At the r²SCAN level, apatite-type Ca5(PO4)3Br shows a ∂Eg/∂p of 98.6 meV/GPa, a theoretical derivative of the band gap with respect to ln V of -7.40 eV, a theoretical volume deformation potential of the minimum direct band gap of -7.38 eV and a bulk modulus B of 75.0 GPa. At the r²SCAN level, SrVSeO6 (#163) shows a ∂Eg/∂p of 0.8 meV/GPa, a theoretical derivative of the band gap with respect to ln V of -0.09 eV, a theoretical volume deformation potential of the minimum direct band gap of -0.16 eV, a normalized volume derivative of the magnetic moment, (V/M)(dM/dV) of 0.15 and a bulk modulus B of 102 GPa. At the r²SCAN level, Ba2GaRuO6 (Fm-3m) shows a ∂Eg/∂p of -6.3 meV/GPa, a theoretical derivative of the band gap with respect to ln V of 1.06 eV, a theoretical volume deformation potential of the minimum direct band gap of 0.77 eV, a normalized volume derivative of the magnetic moment, (V/M)(dM/dV) of 0.16 and a bulk modulus B of 167 GPa. According to r²SCAN+U, CsFeF4 (#129) has a ∂Eg/∂p of -15.4 meV/GPa, a theoretical derivative of the band gap with respect to ln V of 0.69 eV, a theoretical volume deformation potential of the minimum direct band gap of 0.69 eV, a normalized volume derivative of the magnetic moment, (V/M)(dM/dV) of 0.01 and a bulk modulus B of 45.1 GPa. According to r²SCAN+U, buetschliite-type K2Mn(SeO3)2 has a ∂Eg/∂p of -74.5 meV/GPa, a theoretical derivative of the band gap with respect to ln V of 3.90 eV, a theoretical volume deformation potential of the minimum direct band gap of 4.14 eV, a normalized volume derivative of the magnetic moment, (V/M)(dM/dV) of 0.01 and a bulk modulus B of 52.3 GPa. At the r²SCAN+rVV10 level, AcHICl (#160) shows a ∂Eg/∂p of -59.1 meV/GPa, a theoretical derivative of the band gap with respect to ln V of 1.15 eV, a theoretical volume deformation potential of the minimum direct band gap of 1.03 eV and a bulk modulus B of 19.4 GPa. According to r²SCAN+rVV10, C26H46Si2 (P-1) has a ∂Eg/∂p of -23.0 meV/GPa, a theoretical derivative of the band gap with respect to ln V of 0.23 eV, a theoretical volume deformation potential of the minimum direct band gap of 0.23 eV and a bulk modulus B of 10.2 GPa. At the r²SCAN+U level, BaMgTiF7 (P21/c) shows a ∂Eg/∂p of -1.2 meV/GPa, a theoretical derivative of the band gap with respect to ln V of 0.07 eV, a theoretical volume deformation potential of the minimum direct band gap of 0.02 eV, a normalized volume derivative of the magnetic moment, (V/M)(dM/dV) of -0.02 and a bulk modulus B of 61.3 GPa. At the r²SCAN level, Cd2GeAs4 (#62) shows a ∂Eg/∂p of 79.2 meV/GPa, a theoretical derivative of the band gap with respect to ln V of -3.89 eV, a theoretical volume deformation potential of the minimum direct band gap of -4.30 eV and a bulk modulus B of 49.1 GPa. At the r²SCAN+rVV10 level, HoAgTe2 (P-421m) (remark: 4f levels left out) shows a ∂Eg/∂p of -25.5 meV/GPa, a theoretical derivative of the band gap with respect to ln V of 1.25 eV, a theoretical volume deformation potential of the minimum direct band gap of 0.96 eV and a bulk modulus B of 49.0 GPa. According to r²SCAN+rVV10, WOBr4 (#79) has a ∂Eg/∂p of -118 meV/GPa, a theoretical derivative of the band gap with respect to ln V of 1.88 eV, a theoretical volume deformation potential of the minimum direct band gap of 1.88 eV and a bulk modulus B of 16.0 GPa. At the r²SCAN level, K2Pb2O3 (#199) shows a ∂Eg/∂p of -74.3 meV/GPa, a theoretical derivative of the band gap with respect to ln V of 1.82 eV, a theoretical volume deformation potential of the minimum direct band gap of 2.02 eV and a bulk modulus B of 24.5 GPa.